We ran transition-state theory on ωB97M-V//r2SCAN+rVV10 on the reaction [CHO2]* + MoO2Cl2 → Cl* + [CHO2]MoO2Cl at a full inhibitor layer of HCOOH (bound by HCOOH + OH* → CHO2* + H2O; 4.1 per nm²) on a-SiO₂ with an OH site density of 4.1 sites/nm² (1.45 nm² cell, gas at 10 Pa) (remark: not checked against measurements; an unconfirmed saddle; one patch of a glass that a learned potential made; the slab has a lower form; with estimated vibrations) and found that its log10 of the net rate per site in s⁻¹ at 250 °C, ignoring competing reactions is -9.7, its log10 of the net rate per site in s⁻¹ at 400 °C, ignoring competing reactions is -7.6 and its log10 of the net rate per site in s⁻¹ at 550 °C, ignoring competing reactions is -6.2.
When the reaction [C5H6O2]H* + RuCp2 → [C5H6O2]Ru(C5H5)* + CpH (RuCp2 = bis(cyclopentadienyl)ruthenium) at a full inhibitor layer of acetylacetone (enol) (bound by Hacac → C5H7O2* + ½ H2; 2.5 per nm²), less one molecule per cell, on bare (0001) face of ruthenium (1.57 nm² cell, gas at 10 Pa) is calculated with transition-state theory on optB88-vdW//r2SCAN+rVV10 (remark: not checked against measurements; from a constrained structure, not a true saddle; with estimated vibrations), the log10 of the net rate per site in s⁻¹ at 150 °C, ignoring competing reactions is -0.3, the log10 of the net rate per site in s⁻¹ at 250 °C, ignoring competing reactions is -0.3 and the log10 of the net rate per site in s⁻¹ at 350 °C, ignoring competing reactions is -0.3.